Formula	System	Theory	Mean distance to the nearest neighbour [Å]	Distance between the film's outermost nuclei [Å]	Shortest distance between two atoms [Å]
beta-FeB (010)	4.4-Å-thick slab	DFT (PBE)	1.930	2.889	1.781